Computed values

We ran ωB97X-D3(BJ) (ωB97X-V for some structures) on the oxo-transfer reaction Co(CH2CHCH2)(CO)2 + N2O → CoO(CH2CHCH2)(CO)2 + N2 in the gas phase (remark: spin-contaminated) and found that its activation entropy at 298 K and 1 bar (from separated reactants, singlet path) is -133.9 J/(mol K) and its zero-point contribution to the activation enthalpy (from separated reactants, singlet path) is -9.8 kJ/mol.
When the gas-phase abstraction TaH3Cp2 + CH3 → TaH2Cp2 + CH4 is calculated with ωB97X-D3(BJ), the activation entropy at 298 K and 1 bar (from separated reactants, doublet path) is -126.1 J/(mol K) and the zero-point contribution to the activation enthalpy (from separated reactants, doublet path) is 3.5 kJ/mol.